First-principles data

BiInTe2 (11-20) in No. 166, 6.7 Å thick film by HSE06 (remark: doubtful: it includes the strain energy of another functional's geometry) => surface formation energy 0.39 J/m²